Simulation summary

magnesium oxide, strontium on the magnesium site (Sr_Mg) by DD-RSH-CAM → distance from the Sr atom to its nearest neighbour, O (charge +1) 2.23 Å, displacement of the Sr atom from the lattice site (charge +1) 0.02 Å, distance from the Sr atom to its nearest neighbour, O (charge 0) 2.29 Å, displacement of the Sr atom from the lattice site (charge 0) 0.00 Å
cubic indium(III) oxide, strontium on the indium site (Sr_In), on the 8a site with 6 O neighbours at a mean 2.18 Å by DD-RSH-CAM (remark: this charge state isn't settled) → distance from the Sr atom to its nearest neighbour, O (charge +3) 2.30 Å, displacement of the Sr atom from the lattice site (charge +3) 0.69 Å, distance from the Sr atom to its nearest neighbour, O (charge +2) 2.29 Å, displacement of the Sr atom from the lattice site (charge +2) 0.79 Å, distance from the Sr atom to its nearest neighbour, O (charge +1) 2.39 Å, displacement of the Sr atom from the lattice site (charge +1) 0.00 Å
disilicon dinitride oxide [Cmc21, orthorhombic], strontium on the silicon site (Sr_Si) by DD-RSH-CAM (remark: this charge state isn't settled) → distance from the Sr atom to its nearest neighbour, O (charge -1) 2.18 Å, displacement of the Sr atom from the lattice site (charge -1) 1.99 Å, distance from the Sr atom to its nearest neighbour, O (charge -2) 2.18 Å, displacement of the Sr atom from the lattice site (charge -2) 0.86 Å
monoclinic zirconium dioxide [P21/c, monoclinic], strontium on the zirconium site (Sr_Zr) by DFT-r2SCAN (remark: this charge state isn't settled) → distance from the Sr atom to its nearest neighbour, O (charge +2) 2.31 Å, displacement of the Sr atom from the lattice site (charge +2) 0.78 Å, distance from the Sr atom to its nearest neighbour, O (charge +1) 2.30 Å, displacement of the Sr atom from the lattice site (charge +1) 0.24 Å
hafnia [Pca21, orthorhombic], strontium on the hafnium site (Sr_Hf) by DFT-HSE06 → distance from the Sr atom to its nearest neighbour, O (charge +2) 2.37 Å, displacement of the Sr atom from the lattice site (charge +2) 0.57 Å, distance from the Sr atom to its nearest neighbour, O (charge -1) 2.31 Å, displacement of the Sr atom from the lattice site (charge -1) 0.15 Å, distance from the Sr atom to its nearest neighbour, O (charge -2) 2.24 Å, displacement of the Sr atom from the lattice site (charge -2) 0.10 Å
monoclinic gallium(III) oxide, strontium on the gallium site (Sr_Ga), on the 4i site with 6 O neighbours at a mean 2.00 Å by DFT-HSE06 → distance from the Sr atom to its nearest neighbour, O (charge +1) 2.19 Å, displacement of the Sr atom from the lattice site (charge +1) 0.19 Å, distance from the Sr atom to its nearest neighbour, O (charge 0) 2.26 Å, displacement of the Sr atom from the lattice site (charge 0) 0.31 Å, distance from the Sr atom to its nearest neighbour, O (charge -1) 2.25 Å, displacement of the Sr atom from the lattice site (charge -1) 0.22 Å
indium gallium zinc oxide [R3m, rhombohedral], strontium on the indium site (Sr_In) by DD-RSH-CAM → distance from the Sr atom to its nearest neighbour, O (charge +1) 2.29 Å, displacement of the Sr atom from the lattice site (charge +1) 0.65 Å, distance from the Sr atom to its nearest neighbour, O (charge 0) 2.33 Å, displacement of the Sr atom from the lattice site (charge 0) 0.05 Å, distance from the Sr atom to its nearest neighbour, O (charge -1) 2.40 Å, displacement of the Sr atom from the lattice site (charge -1) 0.02 Å
Cu2O [Pn-3m], Sr on Cu's site by DD-RSH-CAM → distance from the Sr atom to its nearest neighbour, O (charge +1) 2.32 Å, displacement of the Sr atom from the lattice site (charge +1) 0.92 Å, distance from the Sr atom to its nearest neighbour, O (charge 0) 2.31 Å, displacement of the Sr atom from the lattice site (charge 0) 0.84 Å